Calculated properties

hydroxylated α-Al2O3(1-102) surface with 4.1 terminal and 4.1 bridging OH groups per nm², Cl atom (bonded to Hf, and to Al of the surface; accepting an H bond from O; one of 2 alike) of intact adsorbed HfCl4, coverage 0.82 per nm²; r²SCAN+rVV10 (remark: a bond of the surface opens); r(Cl-Hf) 2.61 Å; bond length between adsorbate Cl and surface Al 2.29 Å; H···A hydrogen-bond length (accepted from O) 2.41 Å; perpendicular height above the outermost heavy atom of the adsorbate-free substrate 0.5 Å
hydroxylated monoclinic HfO2(-111), with 2.3 terminal OH, 2.3 bridging OH and 2.3 H2O per nm², Cl atom (bonded to Hf; one of 2 alike) of intact adsorbed HfCl4, coverage 0.76 per nm²; r²SCAN+rVV10 (remark: a bond of the surface opens); r(Cl-Hf) 2.37 Å; perpendicular height above the outermost heavy atom of the adsorbate-free substrate 2.9 Å
clean h-La2O3(0001) surface, Cl atom (bonded to Hf, and to La of the surface; one of 2 alike) of intact adsorbed HfCl4, coverage 0.83 per nm²; r²SCAN+rVV10; r(Cl-Hf) 2.42 Å; bond length between adsorbate Cl and surface La 3.18 Å; perpendicular height above the outermost heavy atom of the adsorbate-free substrate 2.6 Å